formula & space group & system & functional & remark & result \\
\hline
HfO$_2$ in the antipolar Pbca structure with a cation-site Te doping level of 12.5% & - & unstressed, disorder represented by a single Hf$_{28}$Te$_4$O$_{64}$ quasirandom cell & r2SCAN+rVV10 & - & Te effective coordination number 4.9; average length of bonds to Te 2.098 Å; Hf effective coordination number 6.9; average length of bonds to Hf 2.139 Å; O effective coordination number 3.3; average length of bonds to O 2.134 Å \\
gaseous Ni(EtCp)2 & - & - & PW6B95-D3(BJ)//ωB97X-D3(BJ) & the singlet is spin-contaminated, so the true gap may be twice this & energy of the singlet state with respect to the triplet state 38.4 kJ/mol \\
gaseous bis(1-dimethylamino-2-methyl-2-propoxo)germanium (Ge(dmamp)2) & - & C atom (bonded to 2 H, N and C; C-N 1.46 Å, C-C 1.54 Å), single molecule in vacuum & RPBE ΔSCF on r2SCAN+rVV10 geometries & - & C 1s core ionization energy (vacuum-level reference, calibrated using one measured peak) 290.61 eV; ΔBE(C 1s) vs. gas-phase CH$_4$ (reference C bonded to 4 H) -0.23 eV \\
Sn_4 on clean AlN(10$\bar{1}$0) & - & adsorbed without reacting with the surface & r2SCAN+rVV10 & this method missed its lab check & energy of the heaped or upright form less the flat-lying form 1.00 eV \\
substitutional Ru on the Ti site in amorphous Ti$_{35}$Al$_{15}$N$_{50}$ & - & site-averaged & r2SCAN & a learned potential made the glass & Bader effective charge of Ru, positive for electron loss 0.64 e; volume of the Bader basin of Ru 15.2 Å3; magnetic moment per Ru atom 0.0 μ_B; separation of the ruthenium atom from its closest neighbor 2.03 Å \\
non-crystalline CaMgSi$_2$O$_6$ & - & reaction Si-O + H2O → Si-OH + H-O of one molecule with one Si-O bond, average of 3 typical bonds & r2SCAN+rVV10 & barely checked against measurements; a learned potential made the glass; probably about 0.2 eV too low, to judge by coupled cluster on molecules; the search is unsure in glasses with a metal; at some sites the attacked bond doesn't fully break; at some sites a higher saddle may lie on the way; at some sites it includes a lasting rearrangement of the glass & energy of the transition state with respect to the separated reactants (free molecule and glass) 1.09 eV \\
reaction Rh(acac)(cod)* → Rh(cod)* + acac* on Rh(111) precovered with 0.6 acac per nm² & - & 1.57 nm² cell, acac: acetylacetonate, cod: 1,5-cyclooctadiene & harmonic transition-state theory on optB88-vdW//rev-vdW-DF2 & the same calculation in rev-vdW-DF2 missed its lab check on clean surfaces' barriers; DFT didn't follow the whole path; may be too fast, as any rise to the separated fragments isn't counted & lg(k$_{fwd}$/s⁻¹) at 200 °C 10.2; lg(k$_{fwd}$/s⁻¹) at 300 °C 10.8; lg(k$_{fwd}$/s⁻¹) at 400 °C 11.2; log10(s$_r$) at 300 °C, with s$_r$ the reactive sticking coefficient without blocking by the layer 0.0 \\
aqueous cleavage of the Si-Si bond of SiH3-SiH3 (a cluster model of silicon) by water & - & in neat water with 3 additional explicit waters, direct route without adduct formation & LC-ωPBE-D3(BJ)/SMD//B3LYP-D4 & this method missed its lab check; in ωB97M-V/SMD it lies below a neighboring minimum, so is no barrier from that side & relative Gibbs energy of TS2 (2 H transfers, 25 °C, separated reactants = 0) 118.6 kJ/mol \\
amorphous InGaZnO4 & - & Ga atom (bonded to 4 O; 3.24 Å from the defect) at interstitial H (charge +1; as a hydroxyl; nearest metals Ga at 2.4 Å, Ga at 2.5 Å, Zn at 2.7 Å, Ga at 3.0 Å and Ga at 3.1 Å) & LAK on r2SCAN geometries & such values missed their lab check; a learned potential made the glass & ⁷¹Ga C_Q 10.4 MHz \\
SiF2N(CH3)2 adsorbed on Si-terminated tetragonal MoSi2(112) & - & - & r2SCAN+rVV10//rev-vdW-DF2 & the same calculation in rev-vdW-DF2 missed its lab check & formation energy w.r.t. CH$_4$(g), NH$_3$(g), SiH$_4$(g), HF(g) and H$_2$(g) -2.88 eV \\
substitutional Sb atom in the top layer of Cu(110) & - & - & rev-vdW-DF2 & this method missed its lab check on pure metals & substitution energy E$_{sub}$ with SbH$_3$ gas minus 3/2 H$_2$ as the Sb reservoir and solid Cu as the Cu reservoir -2.67 eV; energy change on moving the impurity to this site from an equivalent site 3.7 Å below the surface -1.92 eV \\
Si(100)-(2×1):H surface (initially one H per dimer atom) with HF added at a coverage of 2.5 nm⁻² & - & recoil ejection of SiF3 from the surface, whole SiF$_3$ group kicked along the outward surface normal, 1 Si–Si bond to the surface, group's Si atom 0.93 Å below the topmost atom, 1.18 nm² cell, 0 K & PBEsol on r2SCAN geometries & the same calculation in r2SCAN missed its lab check on differences between elements' cohesive energies & energy cost of removing a neutral SiF$_3$ group with both fragment and surface held rigid 2.94 eV \\
Ru(0001), with a quarter layer of O in hcp hollows (2×2) & - & C atom (bonded to 3 H and N; C-N 1.41 Å; one of 2 alike) of intact adsorbed SiMe2(NMe2)2, coverage 0.99 per nm² & RPBE ΔSCF on r2SCAN+rVV10 geometries & its lab check passed, but had no case like this & Fermi-referenced C 1s XPS binding energy calibrated to a single measured peak 285.16 eV \\
Si(001)-(2×1)-H surface with SB steps (unrebonded) & - & reaction Cl(g) + H* → HCl(g) (abstraction by a radical) at a surface Si atom at a step's edge, in-plane supercell area 4.73 nm² & HSE06-D3(BJ)//r2SCAN+rVV10 & not checked against measurements; an electron probably moves on adsorption; other bonds change too; the surface has already gained unpaired spins & E$_{ads}$ before reaction (negative = bound) -1.88 eV \\
α-cristobalite SiO$_2$(101) surface with a single-silanol density of 4.9 nm⁻² & - & reaction O-Zr(C5H5)(NMe2)2* → O-Zr(C5H5)(NMeCH2)* + HNMe2 (hydrogen transfer between ligands; following O-H* + ZrCp(NMe2)3 → O-Zr(C5H5)(NMe2)2* + HNMe2; the grafted Zr is bonded to one O of the surface), in-plane supercell area 1.63 nm² & r2SCAN+rVV10 & - & q$_B$(reacting Zr, TS) 2.34 e; q$_B$(reacting C, TS) -0.04 e; q$_B$(reacting H, TS) 0.33 e; q$_B$(reacting N, TS) -1.23 e \\
AlH(CH$_3$)$_2$* + TiBr$_4$* ⟶ AlH(CH$_3$)$_2$Br* + TiBr$_3$* step at the Al-terminated γ-TiAl (110) slab & - & - & harmonic transition-state theory on optB88-vdW//rev-vdW-DF2 & the same calculation in rev-vdW-DF2 missed its lab check on barriers; the barrier may be too low, as DFT didn't follow the whole path & log10 of the site-normalized forward rate constant in s⁻¹ at unit coverages, 200 °C -0.5; log10 of the site-normalized forward rate constant in s⁻¹ at unit coverages, 300 °C 1.8; log10 of the site-normalized forward rate constant in s⁻¹ at unit coverages, 400 °C 3.4 \\
gas-phase reaction MoO2I2 + H2 → MoO2HI + HI & - & - & ωB97M(2)//PBE0-D3(BJ) & not checked against measurements & 298 K reaction enthalpy 136.6 kJ/mol \\
rutile phase of TiO$_2$ & - & (101) film strained 50% of the way to the lattice of IrO2, space group P21/c, the ideal rutile cell's axes & PBEsol on r2SCAN+rVV10 geometries & not checked against measurements & site-averaged aa component of the Ti Born effective charge tensor 6.40 e; bb component of the Born effective charge tensor averaged over Ti sites 6.24 e; average Born effective charge of Ti along the c axis 7.63 e; site-averaged aa component of the O Born effective charge tensor -3.20 e; bb component of the Born effective charge tensor averaged over O sites -3.12 e; average Born effective charge of O along the c axis -3.82 e \\
second transition state for Si–O bond breaking in aqueous SiO$_2$ etching by H2O with the aid of HF (cluster model SiF$_3$-OSiH$_3$) & - & 3 further explicit waters, etchant at 1 mol/L, associative path; at this point: 2 H transfers & B3LYP-D4/C-PCM & - & Si-O bond distance (bond to the leaving group) 1.664 Å; magnitude of the imaginary wavenumber 390 cm-1 \\
zinc blende Al0.75Sc0.25N with Y on 4.17% of the cation sites & - & stress-free, one quasi-random Al34Sc12Y2N48 cell & PBEsol & not checked against measurements & energy referenced to the wurtzite polymorph 107.2 meV per formula unit \\
(0001)-oriented β-Si$_3$N$_4$ with 6.0 NH$_2$ and 6.0 NH surface species per nm² & - & band of the antisymmetric N-H stretch of weakly hydrogen-bonded NH2 bonded to Si (7 modes per cell) at the reacting site before the step N-H* + MoCl5 → N-MoCl4* + HCl, 1.5 nm² per periodic cell & PBEsol & such values missed their lab check in r2SCAN+rVV10 & harmonic vibrational frequency (intensity-weighted average) 3509 cm-1 \\
zinc-blende Si$_{0.5}$Ge$_{0.5}$ & - & Pd dopant on a Si site, ordered alloy, total magnetic moment 1 μB for q = +1 and 0 μB for q = 0 & HISS & the same atoms are lower as another defect; the spin is unsure; this method missed its lab check & transition level ε(+1/0) measured from the VBM 0.35 eV; transition level ε(+1/0) measured down from the CBM 1.00 eV \\
gaseous ZnCl2(OMe2) & - & name: dichloro(dimethyl ether)zinc & ωB97M-V//ωB97X-D3(BJ) & - & chlorine 3p content of the orbital vacated by vertical electron removal 95 %; root-mean-square (RMS) radius of the orbital from which the electron is removed in vertical ionization 2.3 Å \\
amorphous TiO$_2$ with 4.1 OH/nm² & - & reaction O-H* + Mo(PhEt)2 → O-Mo(PhEt)(PhEt·H)* (Mo(PhEt)2 = bis(ethylbenzene)molybdenum), 1.46 nm² supercell, gas pressure 10 Pa & transition-state theory on HSE06-D3(BJ)//r2SCAN+rVV10 & r2SCAN+rVV10 missed its lab check on sticking probabilities; a lower path may exist; a spin crossing wasn't calculated; a structure isn't fully relaxed; an electron probably moves on adsorption; its electronic state is in doubt; one patch of a glass that a learned potential made; the adsorbed molecule is an ion; the path was followed in a higher electronic state & Arrhenius E$_a$ of the reaction from the adsorbed state at 250 °C 1.87 eV; log10 of the surface reaction rate constant relative to the adsorbed state, k in s⁻¹, T = 250 °C -5.6; log10(forward TOF / s⁻¹) at 250 °C, without the back reaction -5.6 \\
IrCl(CO)$_3$_ads + Si(CH$_3$)$_3$_ads → Ir(CO)$_3$_ads + SiCl(CH$_3$)$_3$_ads over Ir(111) & - & - & harmonic transition-state theory on r2SCAN+rVV10//rev-vdW-DF2 & the same calculation in rev-vdW-DF2 missed its lab check on barriers & log10 of the site-normalized forward rate constant in s⁻¹ at unit coverages, 200 °C -3.4; log10 of the site-normalized forward rate constant in s⁻¹ at unit coverages, 300 °C -0.6; log10 of the site-normalized forward rate constant in s⁻¹ at unit coverages, 400 °C 1.4; log10 of the reverse rate coefficient in s⁻¹ per surface site at 300 °C, for unit coverages of the reacting species 4.6 \\
Ta4N3 & I4/mmm & Ta migration by the vacancy mechanism, an ordered alloy, self-diffusion & PBEsol on r2SCAN geometries & not checked against measurements; activation energies built on it missed their lab check & activation energy for migration within the (001) plane 3.55 eV; upper bound on the migration barrier for three-dimensional diffusion 5.03 eV \\
the reaction Sc(CH3CH(CH2)CH3)Cl2* → ScCl2* + CH3CH(CH2)CH3* on Al/Sc-terminated Al3Sc(111) & - & - & harmonic transition-state theory on rev-vdW-DF2 & this method missed its lab check on barriers; an earlier saddle may be higher & lg(k$_{fwd}$/s⁻¹) at 200 °C 10.2; lg(k$_{fwd}$/s⁻¹) at 300 °C 10.5; lg(k$_{fwd}$/s⁻¹) at 400 °C 10.8; log10 of the reverse rate coefficient in s⁻¹ per surface site at 300 °C, for unit coverages of the reacting species 11.8 \\
wurtzite ZnO & P6$_3$mc, No. 186 & Mn dopant on a Zn site, lowest-energy structure taken separately for each charge & HSE06 & not checked against measurements & V$_{rel}$ (q = 0) 2.8 Å3; slope of the defect formation energy versus biaxial strain in the (001) plane (tensile positive) for charge state 0 -30 meV/%; dE_f/dε (uniaxial stress ∥ [100], tensile ε > 0, q = 0) -8 meV/% \\
lanthanum–gadolinium co-doped tetragonal HfO$_2$ (P42/nmc), on 6.25% and 6.25% of cation sites respectively, with 3.12% of O sites vacant as compensation & - & unstressed, disorder represented by a single Hf$_{28}$La$_2$Gd$_2$O$_{62}$ quasirandom cell & r2SCAN+rVV10 & not checked against measurements; the tetragonal cell is distorted, and is tetragonal only on average & smallest pseudocubic lattice constant 5.111 Å; intermediate pseudocubic lattice parameter 5.116 Å; maximum pseudocubic lattice parameter 5.186 Å \\
clean NiAl(110) slab & - & C atom (bonded to O and Ni, and to Ni of the surface; one of 2 alike) of intact adsorbed Ni(CO)4, θ = 1.08 nm⁻² & r2SCAN ΔSCF on r2SCAN+rVV10 geometries & not checked against measurements; partly dissociated, with a bond stretched by over 18%; at best metastable, as a reacted form is lower & carbon 1s binding energy plus the work function of the adsorbate-free surface, relative to the 1s binding energy of carbon bonded to oxygen and nickel in Ni(CO)$_4$ vapor -3.12 eV; initial-state part of the C 1s shift (relative to C bonded to O and Ni in gaseous Ni(CO)4, after adding the adsorbate-free surface's work function) 0.30 eV; final-state (screening) part of the C 1s shift (relative to C bonded to O and Ni in gaseous Ni(CO)4, after adding the adsorbate-free surface's work function) -3.42 eV \\
bare ($\bar{1}$11)-oriented monoclinic HfO$_2$ surface & - & ordered monolayer of the carboxylic acid C5H10O2 (R-COOH → RCOO* + H*, R = butyl, H* on a surface anion) & r2SCAN+rVV10 on rev-vdW-DF2 geometries & this kind of calculation missed its lab check & coverage Γ with the lowest energy per adsorbed molecule (2.29 or 4.58) 2.29 molecules/nm² \\
GaAs & F$\bar{4}$3m, No. 216 & coherent twin boundary on (111), rotational twin, free-electron concentration 10×10²⁰ cm⁻³ & r2SCAN & - & expansion normal to the fault plane -0.004 Å \\